Calculations on Mg₂PtSi₂ [P4/mbm] with r2SCAN meta-GGA yield a calculated band gap of 0.00 eV.

With r²SCAN+rVV10, we obtain for BaCaLa₂Se₄ [P2/m] an electrons per atom (filled shells, Ba 5p) of 6.0, a band centre from the Fermi level (filled shells, Ba 5p) of -14.05 eV, an electrons per atom (filled shells, La 5d) of 2.1, an electrons per atom (filled shells, La 4f) of 0.2, a band centre from the Fermi level (filled shells, La 4f) of -2.78 eV and an electrons per atom (filled shells, Se 4p) of 4.9.

With r2SCAN meta-GGA, we obtain for LaPt₂Ga [Pnma] an interband ε2 (0.5 eV) of 56, an interband ε2 (0.75 eV) of 43, an interband ε2 (1 eV) of 31, an interband ε2 (1.25 eV) of 22, an interband ε2 (1.5 eV) of 25 and an interband ε2 (2 eV) of 22.

Calculations on La2Ru2Cu [Immm] with r2SCAN meta-GGA yield a field gradient Vzz (La) of 7.79 ×10²¹ V/m², a field gradient's asymmetry (La) of 0.79, a quadrupole coupling size (La) of 38.8 MHz, a highest NQR line (La) of 7.77 MHz, a field gradient Vzz (Ru) of 6.48 ×10²¹ V/m² and a field gradient's asymmetry (Ru) of 0.98.

With r²SCAN+rVV10, we obtain for C₁₁H₁₅N₃O₆S [P2₁] a field gradient Vzz (S) of -2.28 ×10²¹ V/m², a field gradient's asymmetry (S) of 0.07, a quadrupole coupling size (S) of 3.82 MHz and a highest NQR line (S) of 1.91 MHz.

With r²SCAN+U, we obtain for Hg₂Co₂O₂(SO₄)₂·H₂O [Pbcm] a Neel temperature of 8.6 K, a mean field temperature of 13 K, a Curie Weiss temperature of -12 K, a magnon bandwidth of 2.5 meV, a fastest magnon speed of 1.1 km/s and a slowest magnon speed of 0.75 km/s.

With r2SCAN meta-GGA, we obtain for Ru-99 Moessbauer spectrometry of Zr₄MoRu₃ [P4/mmm] a mean isomer shift against Ru metal of -0.06 mm/s.

Calculations on VMnPd3 [C2/c] with r2SCAN meta-GGA yield a resistivity times mean free path along worst axis of 27.9 ×10⁻¹⁶ Ω m².

With r2SCAN meta-GGA, we obtain for Na₃Ca₃InP₄ [P6₃mc] an electron effective mass of 0.42 m_e.

With r²SCAN+rVV10, we obtain for Rb3CePu2Te6 [C2/m] an electrons per atom (filled shells, Pu 5f) of 5.3, a band centre from the valence band top (filled shells, Pu 5f) of -1.01 eV, an electrons per atom (filled shells, Te 5s) of 1.7, a band centre from the valence band top (filled shells, Te 5s) of -10.44 eV, an electrons per atom (filled shells, Te 5p) of 4.7 and a band centre from the valence band top (filled shells, Te 5p) of -2.08 eV.

With r2SCAN meta-GGA, we obtain for Sr₄Nb₂O₉ [P1̄] a mean Bader basin volume (Sr) of 16.8 Å³, a mean Bader basin volume (Nb) of 9.1 Å³ and a mean Bader basin volume (O) of 14.6 Å³.

With r²SCAN+rVV10, we obtain for PdAs2F8 [C2/m] an electrons per atom (filled shells, F 2p) of 5.5 and a band centre from the valence band top (filled shells, F 2p) of -4.84 eV.